First-principles data

crystal	symmetry	case	method	result	experiment
A-type O₃Y₂	P-3m1	+0.75% uniaxial strain parallel to [1-100]	M06-SX	theoretical smallest direct gap 6.340 eV	unstrained O3Y2 (Ia-3): band gap = 5.6 eV (approximate)
PtAgCuAl3	Pmm2	-	PBEsol	density of states within about 0.2 eV of the Fermi level 0.386 states/eV per atom; Drude plasma energy (mean over directions) 6.986 eV; resistivity times mean free path, ρλ (mean over directions) 9.486 10⁻¹⁶ Ω m²	-